First-principles data

Compound  Space group  System  Method  Result
Ge$_2$S$_2$TeSe  -  2D sheet, strained -1.6% along both in-plane axes  revPBE  electronic density of states near the Fermi level (within about 0.2 eV) 0.318 states/eV per atom
Ba$_2$Bi$_2$O$_5$  P2$_1$/c, monoclinic  -  MACE-MPA-0 (machine-learned potential)  ΔH$_f$ -2.06 eV/atom